Formula & Symmetry & Theory & States at the Fermi level [per eV per atom] \\
\hline
Ge$_3$Ir$_2$Y$_3$ & Cmcm & DFT (r2SCAN) & 0.38 \\
AgCaPdSr & Amm2 & DFT (r2SCAN) & 0.44 \\
CoFeSi$_2$Zr & I$\bar{4}$m2 & DFT (r2SCAN) & 0.50 \\
CrV$_6$W$_5$ & Immm & DFT (r2SCAN) & 0.76 \\
GaNV$_3$ & Pm$\bar{3}$m & DFT (r2SCAN) & 0.71 \\
B$_4$Nb$_3$Zr & Pmm2 & DFT (r2SCAN) & 0.24 \\
In$_5$La$_2$Sn & Pbam & DFT (r2SCAN) & 0.39 \\
Ag$_3$Ba$_2$Sr$_2$ & C2/m & DFT (r2SCAN) & 0.71 \\
Co$_6$Hf$_5$Sc & Immm & DFT (r2SCAN) & 0.36 \\
Ga$_3$PtSr$_2$ & Pmm2 & DFT (r2SCAN) & 0.54 \\
AlBa$_2$Cu & R3m & r2SCAN+rVV10 & 0.66 \\
BiMg$_4$Pd & C2/c & DFT (r2SCAN) & 0.32 \\
Mg3MnNi8 & R3m & DFT (r2SCAN) & 0.74 \\
N$_3$Y$_2$Zr$_2$ & C2/m & DFT (r2SCAN) & 0.33 \\
CaHfPt2 & P4/mmm & DFT (r2SCAN) & 0.52 \\
Mg$_2$Pd$_5$Si$_2$Zn & P4/mbm & DFT (r2SCAN) & 0.40 \\
Ga$_4$Mg$_9$Pd$_{11}$ & Cmmm & DFT (r2SCAN) & 0.28 \\
BiFeIrO$_6$ & P$\bar{3}$1c & r2SCAN+U & 0.25 \\
CaGa$_4$Sr & Immm & DFT (r2SCAN) & 0.39 \\
IrZn4Ga & C2/c & DFT (r2SCAN) & 0.15 \\
Bi$_2$Mg & C2/m & r2SCAN+rVV10 & 0.40 \\
PtRhRuZr & Pmmm & DFT (r2SCAN) & 0.87 \\
AgPd$_3$Te & P2$_1$/m & DFT (r2SCAN) & 0.35 \\
Au$_2$SnZn & P2$_1$/m & DFT (r2SCAN) & 0.33 \\